Calculated properties

formula, symmetry, theory, result
CeCu3Ir4O12, Im-3, r²SCAN+U, bulk modulus B_0 242 GPa
rhombohedral Bi₂Hf₅S₁₃, "R3̄m, rhombohedral", r²SCAN+rVV10, mass density 6.15 g/cm3; E_hull (compound itself excluded from the hull) 45 meV/atom; atomization energy per atom 5.35 eV per atom